formula	space group	case	theory	result
tetragonal PbTiO3	P4mm	-	DFT (LDA)	computed band gap 1.87 eV
platinum selenide (PtSe$_{2}$)	-	2D slab, bilayer, 180° twist, Se on top of Se	PBE+D3(BJ)	ionisation energy 5.35 eV